Simulation summary

| compound | symmetry | theory | result |
|---|---|---|---|
| monoclinic ZnNiGe2O6 | C2/c, #15 | r2SCAN+U | formation energy -1.75 eV/atom |
| tetragonal Zr5V2H13 | I-4m2, #119 | the learned potential PET-OMATPES, at its own relaxed structure and not DFT's | volume, as a learned potential alone relaxes it 8.61 Å³ per atom; formation energy, as a learned potential alone relaxes it -0.508 eV per atom; energy above rivals, as a learned potential alone relaxes it 21 meV per atom |
| hexagonal Zr2V3Fe | P6_3/mmc, #194 | r2SCAN meta-GGA | largest atomic moment 2.04 μB; magnetisation 0.00 T; size of the spin polarisation at Fermi level 0.0 % |
| tetragonal La2ZnO2Cl4 | P-4m2, #115 | r2SCAN+rVV10, Reuss's bound at 300 K | Reuss bulk modulus at 300 K by r2SCAN 32 GPa |
| Bi8Te5S7 | Pm | DFT (PBE) | formation energy -0.27 eV/atom |
| tetragonal Cs2BaSnTe4 | I-42m, #121 | r2SCAN meta-GGA | calculated least direct gap 1.64 eV |
| orthorhombic LaFe3Si2 | Imma, #74 | DFT (PBE) | largest atomic moment 1.42 μB; magnetisation 0.40 T; size of the spin polarisation at Fermi level 79 %; lead of parallel spins over the best other order 9 meV per magnetic atom |
| monoclinic AlZrBO5 | C2/c, #15 | DFT (PBE) | volume 9.2 Å³/atom |